Calculations on Ca2MgAs2 (space group Cmc2_1, orthorhombic) with r2SCAN+rVV10 yield a dE_g/dP of -73.3 meV/GPa, a calculated ∂E_g/∂(ln V) of 3.40 eV, a calculated direct-gap volume deformation potential a_V of 2.80 eV and a bulk modulus of elasticity of 46.4 GPa. With r2SCAN+rVV10, we obtain for C22H27CoO6Ti (space group P1, triclinic) a dE_g/dP of 162 meV/GPa, a calculated ∂E_g/∂(ln V) of -1.80 eV, a calculated direct-gap volume deformation potential a_V of -1.80 eV and a bulk modulus of elasticity of 11.1 GPa. Calculations on Na3WO4Cl (space group P4/nmm, tetragonal) with r²SCAN yield a dE_g/dP of 33.7 meV/GPa, a calculated ∂E_g/∂(ln V) of -1.34 eV, a calculated direct-gap volume deformation potential a_V of -1.70 eV and a bulk modulus of elasticity of 39.9 GPa. With r²SCAN, we obtain for Na2TiO3 (space group C2/c, monoclinic) a dE_g/dP of 9.4 meV/GPa, a calculated ∂E_g/∂(ln V) of -0.71 eV, a calculated direct-gap volume deformation potential a_V of -0.95 eV and a bulk modulus of elasticity of 75.4 GPa. Calculations on CoFeCrO4 (space group P4_122, tetragonal) with r2SCAN+U yield a dE_g/dP of -12.7 meV/GPa, a calculated ∂E_g/∂(ln V) of 2.41 eV, a calculated direct-gap volume deformation potential a_V of 1.32 eV, a fractional change in magnetic moment per fractional change in volume of 0.17 and a bulk modulus of elasticity of 190 GPa. With r²SCAN, we obtain for Ba3Ho4O9 (space group R32, rhombohedral) (remark: 4f levels left out) a dE_g/dP of 26.0 meV/GPa, a calculated ∂E_g/∂(ln V) of -2.99 eV, a calculated direct-gap volume deformation potential a_V of -2.99 eV and a bulk modulus of elasticity of 115 GPa. With r²SCAN, we obtain for NiHf2S4 (space group Cm, monoclinic) a dE_g/dP of -24.1 meV/GPa, a calculated ∂E_g/∂(ln V) of 1.89 eV, a calculated direct-gap volume deformation potential a_V of 1.46 eV and a bulk modulus of elasticity of 78.5 GPa. With r2SCAN+U, we obtain for MnCrVO4 (space group Imma, orthorhombic) a dE_g/dP of -8.1 meV/GPa, a calculated ∂E_g/∂(ln V) of 1.47 eV, a calculated direct-gap volume deformation potential a_V of 0.98 eV, a fractional change in magnetic moment per fractional change in volume of 0.20 and a bulk modulus of elasticity of 183 GPa. With r2SCAN+U, we obtain for rutile MnF2 a dE_g/dP of -1.4 meV/GPa, a calculated ∂E_g/∂(ln V) of 0.13 eV, a calculated direct-gap volume deformation potential a_V of -0.03 eV, a fractional change in magnetic moment per fractional change in volume of 0.06 and a bulk modulus of elasticity of 92.6 GPa. Experimentally, it has a bulk modulus of 88.3 GPa (ultrasonics). With r2SCAN+rVV10, we obtain for Sr6Te3Se2S (space group C2/m, monoclinic) a dE_g/dP of -62.8 meV/GPa, a calculated ∂E_g/∂(ln V) of 2.64 eV, a calculated direct-gap volume deformation potential a_V of 2.44 eV and a bulk modulus of elasticity of 42.1 GPa. Calculations on Bi11Co2O20 (space group P1, triclinic) with r2SCAN+U yield a dE_g/dP of -119 meV/GPa, a calculated ∂E_g/∂(ln V) of 5.43 eV, a calculated direct-gap volume deformation potential a_V of 5.43 eV, a fractional change in magnetic moment per fractional change in volume of 0.00 and a bulk modulus of elasticity of 45.5 GPa. Calculations on Tl2CuMnCl6 (space group I4/m, tetragonal) with r2SCAN+U yield a dE_g/dP of -186 meV/GPa, a calculated ∂E_g/∂(ln V) of 5.45 eV, a calculated direct-gap volume deformation potential a_V of 3.82 eV, a fractional change in magnetic moment per fractional change in volume of 0.23 and a bulk modulus of elasticity of 29.3 GPa. Calculations on CuScSnSeS2 (space group Cmcm, orthorhombic) with r²SCAN yield a dE_g/dP of -42.5 meV/GPa, a calculated ∂E_g/∂(ln V) of 2.43 eV, a calculated direct-gap volume deformation potential a_V of -1.19 eV and a bulk modulus of elasticity of 57.2 GPa. Calculations on Gd3(BO3)S3 (space group P-1, triclinic) with r²SCAN yield a dE_g/dP of -18.8 meV/GPa, a calculated ∂E_g/∂(ln V) of 1.83 eV, a calculated direct-gap volume deformation potential a_V of 1.76 eV, a fractional change in magnetic moment per fractional change in volume of 0.01 and a bulk modulus of elasticity of 97.5 GPa. Calculations on Sr6Sn2N (space group P-3m1, trigonal) with r²SCAN yield a dE_g/dP of 43.2 meV/GPa, a calculated ∂E_g/∂(ln V) of -1.33 eV, a calculated direct-gap volume deformation potential a_V of 0.52 eV, a fractional change in magnetic moment per fractional change in volume of 0.06 and a bulk modulus of elasticity of 30.8 GPa. With r2SCAN+U, we obtain for Zn2Cr3O8 (space group P6_3mc, hexagonal) a dE_g/dP of -5.9 meV/GPa, a calculated ∂E_g/∂(ln V) of 0.97 eV, a calculated direct-gap volume deformation potential a_V of 0.58 eV, a fractional change in magnetic moment per fractional change in volume of 0.53 and a bulk modulus of elasticity of 163 GPa. Calculations on Rb2CuTaSe4 (space group Fddd, orthorhombic) with r2SCAN+rVV10 yield a dE_g/dP of 8.0 meV/GPa, a calculated ∂E_g/∂(ln V) of -0.16 eV, a calculated direct-gap volume deformation potential a_V of -0.21 eV and a bulk modulus of elasticity of 19.8 GPa. Calculations on K3Ce(PO4)2 (space group P2_1/m, monoclinic) with r2SCAN+U yield a dE_g/dP of -3.2 meV/GPa, a calculated ∂E_g/∂(ln V) of 0.18 eV, a calculated direct-gap volume deformation potential a_V of 0.08 eV, a fractional change in magnetic moment per fractional change in volume of 0.03 and a bulk modulus of elasticity of 55.0 GPa. With r²SCAN, we obtain for BaTa6O16 (space group Amm2, orthorhombic) a dE_g/dP of 12.4 meV/GPa, a calculated ∂E_g/∂(ln V) of -2.56 eV, a calculated direct-gap volume deformation potential a_V of -3.62 eV and a bulk modulus of elasticity of 206 GPa. Calculations on CaMn3(CO3)4 (space group R32, rhombohedral) with r2SCAN+U yield a dE_g/dP of -33.4 meV/GPa, a calculated ∂E_g/∂(ln V) of 3.32 eV, a calculated direct-gap volume deformation potential a_V of 3.90 eV, a fractional change in magnetic moment per fractional change in volume of 0.04 and a bulk modulus of elasticity of 99.5 GPa. With r2SCAN+rVV10, we obtain for ZrGeF6 (space group Cmme, orthorhombic) a dE_g/dP of -98.5 meV/GPa, a calculated ∂E_g/∂(ln V) of 3.44 eV, a calculated direct-gap volume deformation potential a_V of 3.44 eV and a bulk modulus of elasticity of 34.9 GPa. With r2SCAN+U, we obtain for Zn2Ta2VO8 (space group C2/c, monoclinic) a dE_g/dP of -27.3 meV/GPa, a calculated ∂E_g/∂(ln V) of 4.00 eV, a calculated direct-gap volume deformation potential a_V of 3.91 eV, a fractional change in magnetic moment per fractional change in volume of 0.22 and a bulk modulus of elasticity of 147 GPa. With r2SCAN+rVV10, we obtain for C22H16F6O2S2 (space group P-1, triclinic) a dE_g/dP of -20.9 meV/GPa, a calculated ∂E_g/∂(ln V) of 0.24 eV, a calculated direct-gap volume deformation potential a_V of 0.37 eV and a bulk modulus of elasticity of 11.6 GPa. With r2SCAN+rVV10, we obtain for CdCl2-type CdBr2 (space group R-3m, rhombohedral) a dE_g/dP of -42.6 meV/GPa, a calculated ∂E_g/∂(ln V) of 0.83 eV and a bulk modulus of elasticity of 19.5 GPa.